First-principles data

tetragonal Rb2KZnF6 (space group I4/m, no. 87) by DFT (r2SCAN) → volume 17.1 Å³/atom
monoclinic La2Pt6Sn (space group C2/m, no. 12) by DFT (r2SCAN) → volume 20.1 Å³/atom
monoclinic K2InCrBr6 (space group P21/c, no. 14) by r2SCAN+U+rVV10 → volume 31.1 Å³/atom
MnAg2Au5 (space group I4/mmm) by DFT (r2SCAN) → volume 17.2 Å³/atom
cubic Li4PbCu3F12 (space group Im-3, no. 204) by DFT (r2SCAN) → volume 10.3 Å³/atom
Y2Ru2Ge2C (space group C2/m) by DFT (r2SCAN) → volume 17.5 Å³/atom
LiAc2NbO6 (space group P21/c) by DFT (r2SCAN) → volume 13.4 Å³/atom
monoclinic Sc2RhGe3 (space group Cm, no. 8) by DFT (r2SCAN) → volume 17.5 Å³/atom
monoclinic C16H14Ag4I5N (space group Pc, no. 7) by r2SCAN+rVV10 → volume 14.6 Å³/atom
monoclinic MgAg3Zn (space group C2/c, no. 15) by DFT (r2SCAN) → volume 16.8 Å³/atom
monoclinic Na2Tl3PuO6 (space group C2/m, no. 12) by DFT (r2SCAN) → volume 16.5 Å³/atom
RbLiNpBr6 (space group P-31c) by r2SCAN+U → volume 37.7 Å³/atom